compound; case; functional; remark; adsorption energy before reaction (negative if bound) [eV]; ΔE_rxn from the separated reactants to the product [eV]
otherwise bromine-covered silicon (001)-(2×1) surface; reaction SiH3CH3(g) → SiH2CH3* + H* (dissociative adsorption) at the two atoms of one dimer (bare Si and bare Si), 2.36 nm² surface cell; HSE06-D3(BJ)//r2SCAN+rVV10 with a ωB97M-V cluster correction; not checked against measurements; -0.85; -2.51